Computed values

harmonic transition-state theory on RPBE//rev-vdW-DF2 run on CH2CCH2* → CH2CCH* + H* on Mo(321) finished: base-10 logarithm of the forward reaction rate constant in s⁻¹ at 200 °C = 9.7, base-10 logarithm of the forward reaction rate constant in s⁻¹ at 300 °C = 10.3, base-10 logarithm of the forward reaction rate constant in s⁻¹ at 400 °C = 10.8, log10 kb (s⁻¹ per site, unit coverages) at 300 °C = 2.4, log10 of the reaction probability per gas-surface collision at 300 °C = 0.0
harmonic transition-state theory on rev-vdW-DF2 run on acac ligand detachment from Rh(acac)3* to give Rh(acac)2* + acac* on Rh(111) with O preadsorbed at 5.1 × 10¹⁴ atoms/cm², 1.57 nm² cell, acac: acetylacetonate (remark: this method missed its lab check on clean surfaces' barriers; DFT didn't follow the whole path; may be too fast, as any rise to the separated fragments isn't counted) finished: base-10 logarithm of the forward reaction rate constant in s⁻¹ at 200 °C = 2.3, base-10 logarithm of the forward reaction rate constant in s⁻¹ at 300 °C = 4.4, base-10 logarithm of the forward reaction rate constant in s⁻¹ at 400 °C = 5.9